Simulation summary

| Compound | Space group | Method | Formation enthalpy [eV per atom] |
|---|---|---|---|
| hexagonal SrCu2 | P6/mmm | DFT-PBE | -0.08 |
| rhombohedral K2Pd3Sb | R-3m | DFT-r2SCAN | -0.38 |